DFT results

Formula & Symmetry & Theory & Result \\
\hline
Ba4SrAu5 & P4/mmm & r²SCAN & plasma frequency ωp 4.49 eV; rms band velocity at the Fermi level 5.50 ×10⁵ m/s; ρλ 14.5 ×10⁻¹⁶ Ω m²; plasma frequency along the direction where it is lowest 4.31 eV; largest principal plasma frequency 4.58 eV; figure of merit ρλ along the optimal transport axis 13.4 ×10⁻¹⁶ Ω m² \\
orthorhombic FeZnZr & Imma & r²SCAN & plasma frequency ωp 3.86 eV; rms band velocity at the Fermi level 3.64 ×10⁵ m/s; ρλ 13.0 ×10⁻¹⁶ Ω m²; plasma frequency along the direction where it is lowest 3.48 eV; largest principal plasma frequency 4.14 eV; figure of merit ρλ along the optimal transport axis 11.8 ×10⁻¹⁶ Ω m² \\
ZrTiNi & Pnma & r²SCAN & plasma frequency ωp 2.59 eV; rms band velocity at the Fermi level 2.25 ×10⁵ m/s; ρλ 18.7 ×10⁻¹⁶ Ω m²; plasma frequency along the direction where it is lowest 2.45 eV; largest principal plasma frequency 2.81 eV; figure of merit ρλ along the optimal transport axis 14.4 ×10⁻¹⁶ Ω m² \\
tetragonal In8RhY2 & P4/mmm & r²SCAN & plasma frequency ωp 4.80 eV; rms band velocity at the Fermi level 7.71 ×10⁵ m/s; ρλ 17.3 ×10⁻¹⁶ Ω m²; plasma frequency along the direction where it is lowest 3.57 eV; largest principal plasma frequency 5.31 eV; figure of merit ρλ along the optimal transport axis 14.4 ×10⁻¹⁶ Ω m² \\
monoclinic Al2Ge2PSr2 & C2/m & r²SCAN & plasma frequency ωp 2.83 eV; rms band velocity at the Fermi level 4.55 ×10⁵ m/s; ρλ 29.7 ×10⁻¹⁶ Ω m²; plasma frequency along the direction where it is lowest 1.59 eV; largest principal plasma frequency 4.09 eV; figure of merit ρλ along the optimal transport axis 15.6 ×10⁻¹⁶ Ω m² \\
hexagonal PdTe2Zr6 & P-62m & r²SCAN & plasma frequency ωp 2.81 eV; rms band velocity at the Fermi level 3.64 ×10⁵ m/s; ρλ 24.3 ×10⁻¹⁶ Ω m²; plasma frequency along the direction where it is lowest 1.24 eV; largest principal plasma frequency 4.54 eV; figure of merit ρλ along the optimal transport axis 9.46 ×10⁻¹⁶ Ω m² \\
tetragonal Ag4Sr3Y & P4/mmm & r²SCAN & plasma frequency ωp 4.68 eV; rms band velocity at the Fermi level 5.39 ×10⁵ m/s; ρλ 13.1 ×10⁻¹⁶ Ω m²; plasma frequency along the direction where it is lowest 4.27 eV; largest principal plasma frequency 4.87 eV; figure of merit ρλ along the optimal transport axis 12.1 ×10⁻¹⁶ Ω m² \\
orthorhombic As5La4Sr & Immm & r2SCAN+rVV10 & plasma frequency ωp 2.25 eV; rms band velocity at the Fermi level 2.88 ×10⁵ m/s; ρλ 30.9 ×10⁻¹⁶ Ω m²; plasma frequency along the direction where it is lowest 1.81 eV; largest principal plasma frequency 2.54 eV; figure of merit ρλ along the optimal transport axis 24.4 ×10⁻¹⁶ Ω m² \\
CaIn7 & Fm-3m & r²SCAN & plasma frequency ωp 7.54 eV; rms band velocity at the Fermi level 10.6 ×10⁵ m/s; ρλ 9.73 ×10⁻¹⁶ Ω m² \\
Fe2CoPt2 & C2/m & r²SCAN & plasma frequency ωp 5.33 eV; rms band velocity at the Fermi level 5.12 ×10⁵ m/s; ρλ 11.9 ×10⁻¹⁶ Ω m²; plasma frequency along the direction where it is lowest 5.28 eV; largest principal plasma frequency 5.39 eV; figure of merit ρλ along the optimal transport axis 11.5 ×10⁻¹⁶ Ω m² \\
tetragonal Ga3Sm5 & I4/mcm & r²SCAN & plasma frequency ωp 1.71 eV; rms band velocity at the Fermi level 1.84 ×10⁵ m/s; ρλ 35.6 ×10⁻¹⁶ Ω m²; plasma frequency along the direction where it is lowest 1.13 eV; largest principal plasma frequency 1.93 eV; figure of merit ρλ along the optimal transport axis 28.5 ×10⁻¹⁶ Ω m² \\
trigonal Mn2O6Sr & P-31m & r2SCAN+U & plasma frequency ωp 1.04 eV; rms band velocity at the Fermi level 1.14 ×10⁵ m/s; ρλ 54.2 ×10⁻¹⁶ Ω m²; plasma frequency along the direction where it is lowest 0.98 eV; largest principal plasma frequency 1.08 eV; figure of merit ρλ along the optimal transport axis 51.4 ×10⁻¹⁶ Ω m² \\
orthorhombic NiPdSe & Pnma & r²SCAN & plasma frequency ωp 3.31 eV; rms band velocity at the Fermi level 3.33 ×10⁵ m/s; ρλ 16.2 ×10⁻¹⁶ Ω m²; plasma frequency along the direction where it is lowest 2.76 eV; largest principal plasma frequency 3.93 eV; figure of merit ρλ along the optimal transport axis 12.2 ×10⁻¹⁶ Ω m² \\
monoclinic Ir2Ni8Zn & C2/m & r²SCAN & plasma frequency ωp 3.47 eV; rms band velocity at the Fermi level 2.31 ×10⁵ m/s; ρλ 12.1 ×10⁻¹⁶ Ω m²; plasma frequency along the direction where it is lowest 3.05 eV; largest principal plasma frequency 3.71 eV; figure of merit ρλ along the optimal transport axis 10.1 ×10⁻¹⁶ Ω m² \\
rhombohedral Au4Ir3La8Rh & R-3m & r²SCAN & plasma frequency ωp 3.17 eV; rms band velocity at the Fermi level 5.04 ×10⁵ m/s; ρλ 27.0 ×10⁻¹⁶ Ω m²; plasma frequency along the direction where it is lowest 3.03 eV; largest principal plasma frequency 3.43 eV; figure of merit ρλ along the optimal transport axis 22.4 ×10⁻¹⁶ Ω m² \\
TlAmTe2 & R-3m & r2SCAN+rVV10 & plasma frequency ωp 1.79 eV; rms band velocity at the Fermi level 2.60 ×10⁵ m/s; ρλ 42.0 ×10⁻¹⁶ Ω m²; plasma frequency along the direction where it is lowest 0.23 eV; largest principal plasma frequency 2.18 eV; figure of merit ρλ along the optimal transport axis 28.2 ×10⁻¹⁶ Ω m² \\
LaAuAl6 & P4/mmm & r²SCAN & plasma frequency ωp 3.47 eV; rms band velocity at the Fermi level 5.99 ×10⁵ m/s; ρλ 26.5 ×10⁻¹⁶ Ω m²; plasma frequency along the direction where it is lowest 3.12 eV; largest principal plasma frequency 3.64 eV; figure of merit ρλ along the optimal transport axis 24.7 ×10⁻¹⁶ Ω m² \\
tetragonal InIr2SiSr2 & P4mm & r²SCAN & plasma frequency ωp 3.01 eV; rms band velocity at the Fermi level 4.27 ×10⁵ m/s; ρλ 23.5 ×10⁻¹⁶ Ω m²; plasma frequency along the direction where it is lowest 2.99 eV; largest principal plasma frequency 3.03 eV; figure of merit ρλ along the optimal transport axis 23.2 ×10⁻¹⁶ Ω m² \\
tetragonal AuCu5Pd4 & P4/mmm & r²SCAN & plasma frequency ωp 5.80 eV; rms band velocity at the Fermi level 8.28 ×10⁵ m/s; ρλ 12.7 ×10⁻¹⁶ Ω m²; plasma frequency along the direction where it is lowest 5.73 eV; largest principal plasma frequency 5.84 eV; figure of merit ρλ along the optimal transport axis 12.2 ×10⁻¹⁶ Ω m² \\
NpIrAl4Si2 & P4/mmm & r²SCAN & plasma frequency ωp 2.75 eV; rms band velocity at the Fermi level 4.28 ×10⁵ m/s; ρλ 30.1 ×10⁻¹⁶ Ω m²; plasma frequency along the direction where it is lowest 2.35 eV; largest principal plasma frequency 2.94 eV; figure of merit ρλ along the optimal transport axis 26.7 ×10⁻¹⁶ Ω m² \\
tetragonal FeMn6Pt & P4/mmm & r²SCAN & plasma frequency ωp 3.69 eV; rms band velocity at the Fermi level 3.63 ×10⁵ m/s; ρλ 15.3 ×10⁻¹⁶ Ω m²; plasma frequency along the direction where it is lowest 3.55 eV; largest principal plasma frequency 3.75 eV; figure of merit ρλ along the optimal transport axis 14.3 ×10⁻¹⁶ Ω m² \\
tetragonal Ga2GeSb & I-42d & r2SCAN+rVV10 & plasma frequency ωp 5.04 eV; rms band velocity at the Fermi level 7.18 ×10⁵ m/s; ρλ 15.7 ×10⁻¹⁶ Ω m²; plasma frequency along the direction where it is lowest 4.98 eV; largest principal plasma frequency 5.16 eV; figure of merit ρλ along the optimal transport axis 15.0 ×10⁻¹⁶ Ω m² \\
orthorhombic CrCuMnS4 & Imma & r²SCAN & plasma frequency ωp 1.15 eV; rms band velocity at the Fermi level 2.11 ×10⁵ m/s; ρλ 86.1 ×10⁻¹⁶ Ω m²; plasma frequency along the direction where it is lowest 0.98 eV; largest principal plasma frequency 1.34 eV; figure of merit ρλ along the optimal transport axis 71.2 ×10⁻¹⁶ Ω m² \\
MoPd3Pt3 & P63/m & r²SCAN & plasma frequency ωp 2.55 eV; rms band velocity at the Fermi level 2.44 ×10⁵ m/s; ρλ 20.4 ×10⁻¹⁶ Ω m²; plasma frequency along the direction where it is lowest 2.40 eV; largest principal plasma frequency 2.82 eV; figure of merit ρλ along the optimal transport axis 17.7 ×10⁻¹⁶ Ω m² \\